HSE06 on r2SCAN geometries predicts that a Ga atom (bonded to 4 O; 3.37 Å from the defect) at an O vacancy holding one H (charge +1; as H on metal; the missing O was bonded to 2 Ga and 1 Zn; nearest metals Ga at 1.8 Å, Ga at 2.2 Å, Zn at 2.4 Å, Ga at 2.9 Å and Ga at 3.1 Å) in amorphous Ga-Zn oxide (Ga:Zn = 5:1) (remark: such values missed their lab check; a learned potential made the glass) has a ⁷¹Ga quadrupole coupling C_Q (eQV_zz/h) of -24.2 MHz.

harmonic transition-state theory on r2SCAN+rVV10//rev-vdW-DF2 gives CH3OH* → CH2OH* + H* on Ru(10-15) with 2.4 nm⁻² of preadsorbed N,N'-dimethylacetamidinate (1.69 nm² cell, Me-amd: N,N'-dimethylacetamidinate) (remark: the same calculation in rev-vdW-DF2 missed its lab check on clean surfaces' barriers) a lg(k_fwd/s⁻¹) at 200 °C of 7.7, a lg(k_fwd/s⁻¹) at 300 °C of 8.5, a lg(k_fwd/s⁻¹) at 400 °C of 9.1 and a log10 kb (s⁻¹ per site, unit coverages) at 300 °C of 5.5.

HSE06 ΔSCF on r2SCAN+rVV10 geometries predicts that a surface O atom (bonded to 2 Zr, and to C of the adsorbate; level with the adsorbate-free surface's top heavy atom) beside intact adsorbed EtCOOH on pristine monoclinic ZrO2(-111) (coverage 0.75 per nm²) (remark: its lab check passed, but had no case like this; at best metastable, as a reacted form is lower; a bond of the surface opens) has an O 1s core-level binding energy (CLBE, from the surface's pre-adsorption vacuum level, aligned to one measured peak) of 536.54 eV and a XPS chemical shift of O 1s from the substrate component of 1.36 eV.

r2SCAN ΔSCF predicts that an O atom (neighbours Ga at 1.91 Å (which has 5 O), In at 2.04 Å (5 O), In at 2.07 Å (5 O); 3.92 Å from the defect) at an O vacancy (charge +2; the missing O was bonded to 3 In and 1 Ga; nearest metals Ga at 1.8 Å, In at 2.1 Å, In at 2.1 Å, In at 2.6 Å and Ga at 3.8 Å) in amorphous In-Ga mixed oxide with a molar In-to-Ga ratio of 2:1 (remark: not checked against measurements; a learned potential made the glass; includes a lasting rearrangement of the glass; without the cell's charged background, about 0.2 eV higher per unit of positive charge) has an O 1s BE shift vs. mean O BE of the defect-free film of -0.06 eV.

r2SCAN on r2SCAN+rVV10 geometries gives a free-standing (100) slab of tetragonal (P42/nmc) Hf0.5Zr0.5O2 with 8 cation layers (indexed on a 3.6 × 3.6 × 5.2 Å cell, Hf and Zr in alternate planes, with 1 × (O added as a peroxide) on each face per 37 Å² cell) (remark: not checked against measurements; it may have no barrier to the lower form; only metastable) a surface energy σ (mean of both faces, relative to the crystal and free O2 at 0 K) of 1.69 J/m², an E − E_ref (ref.: bulk monoclinic P21/c with isolated O2 at 0 K) of 602.3 meV per cation and an unsigned vacuum potential jump ΔV_vac between opposite faces of 0.03 eV.

PBEsol (partly with r2SCAN force constants) + T-matrix and Boltzmann transport gives interstitial Ti in wurtzite AlN [P63mc] (charge +2, 2 unpaired electrons, no free-carrier scattering, averaged over directions) (remark: the same calculation in r2SCAN missed its lab check on dopants that give free carriers; the defect's scattering is probably a little low; leaves out scattering by the defect's spin or reorientation) a critical defect density nc for a 10% loss of lattice thermal conductivity (LTC) at room temperature of 4.9e+18 cm⁻³ and a critical defect density nc for a 50% loss of lattice thermal conductivity (LTC) at room temperature of 6.6e+19 cm⁻³.

hybrid DFT (HSE06) gives Rh_Al in InAl3P4 (indium aluminum phosphide) [P-43m] (an ordered alloy) (remark: less sure for a partly filled d or f shell; a charge may not be stable; the host's gap may be too narrow) a (2+/+) double donor level above the valence band of 0.07 eV and a (2+/+) double donor level below the conduction band of 2.33 eV.

LDA on PBEsol geometries gives randomly placed Nb atoms on Sc sites in Al3Sc [Pm-3m] (5.8 per 100 lattice sites, or 23% of the Sc sites) a Fermi-level DOS per atom of 0.36 states/(eV atom).